Computed values

Within LAK ΔSCF on r2SCAN geometries, an O atom (neighbours Zn at 1.93 Å (which has 4 O), Zn at 1.94 Å (4 O), Zn at 1.97 Å (4 O), Zn at 1.97 Å (4 O); 2.82 Å from the defect) at an O vacancy (charge 0; the missing O was bonded to 1 In and 3 Zn; nearest metals Zn at 1.7 Å, In at 1.9 Å, Zn at 2.1 Å, Zn at 2.4 Å and Zn at 3.2 Å) in amorphous In-Zn oxide (In:Zn = 1:3) (remark: not checked against measurements; a learned potential made the glass; it may ionize in a larger cell) is found to have a core-level O 1s binding-energy shift (relative to its element's mean in the defect-free film) of 0.05 eV.
The nearest metal to an H on metal at interstitial H (charge -1) in In-Ga-Zn oxide (amorphous, 1:3:2 metal atomic ratio) was studied in HSE06 ΔSCF on r2SCAN geometries (remark: not checked against measurements; a learned potential made the glass; without the cell's charged background, about 0.2 eV higher per unit of positive charge; some sites include a lasting rearrangement of the glass; most sites probably have a lower form), where its core-level Ga 2p binding-energy shift (relative to its element's mean in the defect-free film, mean over 6 sites where that is Ga) equals -0.34 eV, its core-level Ga 2p binding-energy shift (relative to its element's mean in the defect-free film, lowest of 6 sites where that is Ga) equals -0.78 eV, its core-level Ga 2p binding-energy shift (relative to its element's mean in the defect-free film, highest of 6 sites where that is Ga) equals 0.07 eV, its core-level Ga 2p binding-energy shift (relative to its element's mean in the defect-free film, mean over the 3 sites where it's bonded to 3 O and 1 H) equals -0.43 eV, its core-level Ga 2p binding-energy shift (relative to its element's mean in the defect-free film, mean over the 3 sites where it's bonded to 4 O and 1 H) equals -0.26 eV and its core-level In 3d binding-energy shift (relative to its element's mean in the defect-free film, mean over 4 sites where that is In) equals -0.10 eV.
the gas-phase reaction SiCl3(OiPr) → SiHCl3 + Me2CO was studied in ωB97M-V//PBE0-D3(BJ) (remark: not checked against measurements), where its activation enthalpy at 298 K (one step) equals 287.0 kJ/mol, its Gibbs energy of activation at 298 K and 1 bar (one step) equals 289 kJ/mol, its Gibbs energy of activation at 500 K and 1 bar (one step) equals 290 kJ/mol and its Gibbs energy of activation at 700 K and 1 bar (one step) equals 291 kJ/mol.
the reaction CH3C(C)O* → CH2C(C)O* + H* on Mo(110) was studied in rev-vdW-DF2 (remark: this method missed its lab check), where its activation barrier from the adsorbed reactant equals 0.56 eV.
gaseous GeFCl⁺ (doublet, cation of: chlorofluorogermylene) was studied in ωB97X-D3(BJ), where its harmonic wavenumber (mode 1 of 3 in ascending order) equals 171 cm-1, its harmonic wavenumber (mode 2 of 3 in ascending order) equals 460 cm-1 and its harmonic wavenumber (mode 3 of 3 in ascending order) equals 789 cm-1.
Within PBEsol on r2SCAN geometries, Li_Ru substitutional defect in amorphous Ru₅₀Ta₅₀ (mean of the per-site values) (remark: the same calculation in r2SCAN missed its lab check; a learned potential made the glass; only 1 site gave a value; sites were chosen for an easy hop of the host's atom) is found to have an activation energy of the vacancy hop relative to Ru's own (barrier difference less binding) of -0.51 eV.
The reaction O-H* + Hf(MeCp)2Me2 → O-Hf(MeCp)2Me* + CH4 (Hf(MeCp)2Me2 = dimethylbis(methylcyclopentadienyl)hafnium) on methylated a-SiO₂ representing SiOCH, with surface densities of 2.8 nm⁻² for Si-CH₃ and 1.4 nm⁻² for OH (surface cell area 1.45 nm²) was studied in r2SCAN+rVV10 (remark: one patch of a glass that a learned potential made; the slab may have a lower form), where its length of the new Hf-O bond in the product equals 1.99 Å.
the gas-phase ion-pair formation e⁻ + GeMe3(StBu) → GeMe3⁺ + StBu⁻ + e⁻ was studied in PBE0-D3(BJ)//ωB97X-D3(BJ) (remark: not checked against measurements), where its thermochemical threshold energy at 0 K equals 7.67 eV.
wurtzite GaN with Sc on 41.7% of the cation sites (stress-free, one quasi-random Ga28Sc20N48 cell, uniform polarization reversal through the layered hexagonal structure) was studied in LDA (remark: the same calculation in r2SCAN+rVV10 missed its lab check; real films switch at far lower fields), where its intrinsic coercive field from the path's steepest slope (forward) equals 11.6 MV/cm and its intrinsic coercive field from the path's steepest slope (backward) equals 11.7 MV/cm.
a pair of neutral Sr and Tl atoms in vacuum (stationary Tl atom bombarded by Sr at the stated lab energy, classical treatment, repulsive wall only, lowest state found) was studied in scalar-relativistic r2SCAN (remark: not checked against measurements), where its nuclear stopping cross section (at 143 eV) equals 339 eV Å², its nuclear stopping cross section (at 429 eV) equals 638 eV Å², its nuclear stopping cross section (at 1429 eV) equals 1210 eV Å² and its nuclear stopping cross section (at 4286 eV) equals 1990 eV Å².
HfO₂ in the tetragonal P42/nmc phase with 6.25% silicon substitution on the cation sublattice (on a (001) polar-phase template at -3% epitaxial strain, in its own energetically favored orientation, one Hf₃₀Si₂O₆₄ quasirandom configuration) was studied in r2SCAN+rVV10 (remark: this method missed its lab check; the tetragonal cell is distorted, and is tetragonal only on average), where its mean static permittivity (at fixed strain) equals 27.3, its static permittivity normal to the film (at fixed strain, with its fourfold axis along the film's normal) equals 21.6, its lowest principal static permittivity (at fixed strain) equals 18.8, its middle principal static permittivity (at fixed strain) equals 25.7 and its highest principal static permittivity (at fixed strain) equals 37.4.
Within HSE06, the point defect As_O in zincite (ZnO) (charge 0, spin 1/2, about Cs symmetry, nucleus: Zn with 3 O at 1.95 to 1.97 Å and 1 As at 2.33 Å, 2.33 Å from the atom with the most spin, mean of 2 alike) (remark: the isotropic part lacks core polarization) is found to have an isotropic ⁶⁷Zn hyperfine coupling a of 13.4 MHz and an axial ⁶⁷Zn hyperfine coupling b (A∥ = a + 2b) of 4.69 MHz.
Within r2SCAN-D4//ωB97X-D3(BJ), the gas-phase reaction SiCl3(CH2CH2CH3) + Si(NH2)4 → Si(NH2)3(NHSiCl2(CH2CH2CH3)) + HCl (second reactant: a molecular model of an amino group; surface modeled: silicon nitride) (remark: not checked against measurements) is found to have a transition-state enthalpy at 298 K (relative to the separated reactants, singlet path, step 2 of 2) of -17.0 kJ/mol.
An ordered alloy with Sn on 1 of 8 Ge sites in Ge [Fd-3m] (neutral Ge7Sn cell of symmetry P-43m, in tension along [111], other stresses relaxed) was studied in r²SCAN, where its transverse strain (along [1-10], at 15% tensile strain) equals -1.4 %, its transverse strain (along [1-10], at 17.5% tensile strain) equals -1.6 % and its transverse strain (along [1-10], at 20% tensile strain) equals -1.9 %.
Within LDA, polar orthorhombic Hf₀.₅Zr₀.₅O₂ (space group 29) with cation-site Mg at 3.12% and compensating O vacancies on 1.56% of the O sublattice (on a (111) polar-phase template at +1% epitaxial strain, in its own energetically favored orientation, one Zr₁₆Hf₁₅MgO₆₃ quasirandom configuration) (remark: not checked against measurements) is found to have a shortest edge of the pseudocubic cell of 5.022 Å, a middle edge of the pseudocubic cell of 5.037 Å and a longest edge of the pseudocubic cell of 5.211 Å.
Within HSE06 on r2SCAN geometries, a Ga atom (bonded to 5 O; 3.74 Å from the defect) at an O vacancy (charge 0; the missing O was bonded to 2 In, 1 Ga and 1 Zn; nearest metals In at 2.0 Å, In at 2.1 Å, Ga at 2.4 Å, Zn at 2.4 Å and In at 3.2 Å) in glassy InGaZnO₄ (remark: such values missed their lab check; a learned potential made the glass) is found to have a quadrupole coupling C_Q of ⁷¹Ga of 11.1 MHz.